CH3CCHCCH2 adsorbed on the (100) facet of NiAl with Al as the terminating layer | rev-vdW-DF2 | shortest interfacial C–Al bond, adsorbate C to surface Al 2.04 Å | longest intra-adsorbate C-C bond length 1.54 Å
CH2CCH adsorbed on the (10-11) facet of Ni2Al3 with Al as the terminating layer | rev-vdW-DF2 | shortest interfacial C–Al bond, adsorbate C to surface Al 1.97 Å | maximum C–H bond distance in the adsorbate 1.11 Å | longest intra-adsorbate C-C bond length 1.43 Å
adsorbed CHCCHCC on IrAl(110) (mixed Al/Ir termination, Al precoverage 15.6 nm⁻²), 1.02 nm² cell | rev-vdW-DF2 (remark: the surface itself rearranges) | shortest interfacial C–Al bond, adsorbate C to surface Al 1.96 Å | longest intra-adsorbate C-C bond length 1.48 Å | intra-adsorbate C–H bond length 1.10 Å